First-principles data

thiospinel CuTi2S4 [Fd-3m]
functional: r2SCAN
maximum atomic magnetic moment μ_max: 0.31 μ_B
spontaneous magnetization: 0.07 T
magnitude of the spin polarization at the Fermi level: 55 %
energy of the lowest non-ferromagnetic order relative to the ferromagnetic state: 7 meV per magnetic atom